Computed values

* P63/mmc Mg(0001) on Pa-3 CoS2(100): r²SCAN+rVV10 work of separation 1.23 J/m², shortest interatomic distance across the interface 2.37 Å, work function difference (film minus the substrate) -0.896 eV